Calculated properties

Compound & Space group & Method & Elastic constant C11 [GPa] & Elastic constant C12 [GPa] & Elastic constant C13 [GPa] & Elastic constant C33 [GPa] & Elastic constant C44 [GPa] & Elastic constant C14 [GPa] \\
\hline
Al₂Ti₆O & P3̄m1 & r2SCAN meta-GGA & 203 & 141 & 71.4 & 285 & 73.7 & -36.0 \\